amorphous HfO$_2$ film surface with an areal OH density of 6.7/nm², reaction O-H* + Mo(NtBu)2(NMe2)2 → O-Mo(NtBu)(NHtBu)(NMe2)2* (Mo(NtBu)2(NMe2)2 = bis(tert-butylimido)bis(dimethylamido)molybdenum), A = 2.39 nm² per cell by ωB97M-V//r2SCAN+rVV10 (remark: not checked against measurements; one patch of a glass that a learned potential made) -> reaction energy from the separated reactants to the adsorbed products -2.10 eV
α-cristobalite SiO2(101) with 4.9 NH2 per nm², reaction Ru(tmm)(CO)3 → Ru(tmm)(CO)2* + CO (Ru(tmm)(CO)3 = tricarbonyl(trimethylenemethane)ruthenium), 1.63 nm² cell by r2SCAN+rVV10 (remark: not checked against measurements; the slab has a lower form; the surface is metastable, as it has a lower form) -> reaction energy from the separated reactants to the adsorbed products 0.32 eV, ΔE$_{rxn}$ (separated reactants → separated products) 0.48 eV, by-product desorption energy 0.16 eV
clean TiN(100), reaction Y(MeCp)3 → C18H20Y* + H* (by C-H scission, on the surface's metal atoms; Y(MeCp)3 = tris(methylcyclopentadienyl)yttrium) at a full inhibitor layer of aniline (bound by aniline → C6H6N* + ½ H2; 4.5 per nm²), less one molecule per cell,, A = 1.78 nm² per cell by r2SCAN+rVV10 (remark: not checked against measurements; other bonds change too) -> reaction energy from the separated reactants to the adsorbed products 0.78 eV